DFT results

Crystal; Symmetry; Case; Theory; Result
Sr2Ir4InGe3; C222; substitutional As impurity at the Ge site (4-fold site), 1 in every 9 substituted; DFT-HSE06; electronic DOS in a window of about ±0.4 eV centered on the Fermi energy 0.360 states/eV per atom
Mg2GeSe4; Fd-3m; -; DFT-r2SCAN; "density 4.509 g/cm³; mean distance to the closest neighbouring atom 2.490 Å; lattice parameter along the a axis 10.88 Å; average nearest-neighbor distance around Ge (CN = 4) 2.411 Å"